Pd2Al3 (P-3m1), isolated [10-10] wire in vacuum, 1.03 nm in diameter,, 38 atoms/cell, cell formula Al22Pd16 by RPBE on rescaled r²SCAN geometries (remark: not checked against measurements) => energy per atom relative to the bulk crystal at 0 K (excess atoms referenced to Pd metal) 0.511 eV per atom, E_excess/A_nominal at 0 K (surplus atoms vs. metallic Pd) 1.28 J/m2
bare TiN(111), ending in Ti, recoil ejection of N from the surface, kick along the outward normal to the N atom, which has 6 N-Ti bonds to the surface and lies 1.14 Å below the highest atom, 0.93 nm² cell at 0 K by PBEsol on r²SCAN geometries (remark: not checked against measurements) => unrelaxed binding energy of N (cost of removal as a neutral atom, all atoms fixed) 9.49 eV
OH-terminated amorphous InGaZnO4 (6.9 OH nm⁻²), band of the bend of OH bonded to two Zn (the higher in wavenumber of 2 such; one mode per cell) at the reacting site before the step O-H* + O-WF5* → (O)2WF4* + HF (earlier: WF6 binds at O-H and loses F as HF), 1.2 nm² surface cell by rev-vdW-DF2 (remark: not checked against measurements; one small patch, and a learned potential made the glass) => per-cell infrared absorption intensity for light polarized normal to the surface 1.4 km/mol
the gas-phase dissociative ionization e⁻ + ScCl3(py) → ScCl2(py)⁺ + Cl + 2 e⁻, py: pyridine by B2GP-PLYP-D3(BJ)//ωB97X-D3(BJ) (remark: not checked against measurements) => thermochemical threshold at 0 K 11.03 eV
polar orthorhombic (Pca21) HfO2 with N on 1.56% of the anion sites and H on 1.56% of the anion sites, stress-free, Hf32O62NH cell by r²SCAN+rVV10 (remark: not checked against measurements) => VRH bulk modulus 230 GPa, Hill shear modulus, GH 120 GPa
gaseous La(SiMe3)Cl2⁺, doublet, cation of: dichloro(trimethylsilyl)lanthanum by ωB97X-D3(BJ) => internuclear separation R(La–Si) 3.003 Å, distance between the central La atom and a coordinating Cl atom 2.537 Å, θ(Cl–La–Cl) 117 degrees, smallest angle between La–Cl and La–Si bonds at the same La atom 85 degrees, largest Cl–La–Si bond angle 86 degrees
C (Fd-3m), (111) cleavage through a layer of interstitial H, hydrogen sheet concentration 36.48/nm², equivalent to 2 in each primitive planar cell, neutral supercell, split at an interlayer distance of 1.54 Å by r²SCAN (remark: the guests by themselves already part the crystal) => ideal work of separation (rigid, fully separated) 0.030 J/m2
step Mo((CH3)3CN)2(N(CH3)2)2* ⟶ Mo((CH3)3CN)2(N(CH3)2)* + N(CH3)2* over Mo(110) bearing 9.1 × 10¹⁴ CO cm⁻², supercell area of 1.75 nm² by harmonic transition-state theory on r²SCAN+rVV10//rev-vdW-DF2 (remark: the same calculation in rev-vdW-DF2 missed its lab check on clean surfaces' barriers; any barrier to entering the layer is left out; may be too fast, as any rise to the separated fragments isn't counted) => log10(sr) at 300 °C, with sr the reactive sticking coefficient without blocking by the layer 0.0
SiH3CH3* splitting into CH3* and SiH3* on the (112) facet of tetragonal MoSi2, Si-terminated, with 4.0 PF3 per nm² preadsorbed, supercell area of 1.24 nm² by RPBE//rev-vdW-DF2 (remark: the layer has a lower arrangement that the search missed; counts from the reactant's rearranged layer; the top may be too high, as its layer is in a higher form than the reactant's; the search may have missed a lower arrangement of the layer; the clean surface was searched harder than the layer; only an estimate, as no saddle converged; it binds differently on the clean surface) => ΔETS relative to the clean surface (gas-phase reference for both) 0.39 eV
β-Ga2O3, (Zn_Ga + Zr_Ga) complex, most favourable atomic arrangement for each defect charge by HSE (remark: not checked against measurements) => formation energy relative to the unstrained crystal at -1.5% hydrostatic volume strain, defect charge 0 207 meV, formation energy relative to the unstrained crystal at +1.5% hydrostatic volume strain, defect charge 0 -204 meV, formation energy at -2% (001) biaxial strain relative to the unstrained crystal, q = 0 362 meV, formation energy at +2% (001) biaxial strain relative to the unstrained crystal, q = 0 -381 meV, change in defect formation energy at -1% strain under uniaxial stress along [100], charge state 0 44 meV, change in defect formation energy at +1% strain under uniaxial stress along [100], charge state 0 -43 meV
NbP (I41md), self-supporting film (orientation (112), thickness 1.09 nm), asymmetric slab of 10 atomic layers, ordered O adlayer (3.4 atoms/nm²) on the Nb-terminated top surface by r²SCAN (remark: this method missed its lab check on elements' work functions) => work function Φ averaged over both faces 4.62 eV
amorphous As2Se3, reaction As-As + H2 → As-H + H-As of one molecule with one As-As bond, at one 2.54 Å bond picked as typical, with the attacked As bonded to 2 Se and 1 As, and the leaving As to 2 Se and 1 As at angles of 86° and 96° to the bond by r²SCAN+rVV10 (remark: not checked against measurements; a learned potential made the glass) => relative energy ΔE of the reactant complex (free gas + empty glass = 0) 0.16 eV